At the transition-state theory on HSE06-D3(BJ)//r²SCAN+rVV10 level, the reaction O-H* + MoCl5 → O-MoCl4* + HCl at a full inhibitor layer of HCOOH (bound by HCOOH + OH* → CHO2* + H2O; 4.5 per nm²), less one molecule per cell, on a-Al2O3 with an OH site density of 7.2 sites/nm² (1.11 nm² cell, gas at 10 Pa) (remark: not checked against measurements; one patch of a glass that a learned potential made; the slab has a lower form; with estimated vibrations) shows an Arrhenius activation energy referenced to the adsorbed state at 400 °C of 2.12 eV, a decadic logarithm of the rate coefficient in s⁻¹ for reaction out of the adsorbed state at 400 °C of -2.6, a common logarithm of the rate coefficient for the reverse process (per second) at 400 °C of 3.5 and a log10 of the fraction of impinging molecules that react at 400 °C of -8.2.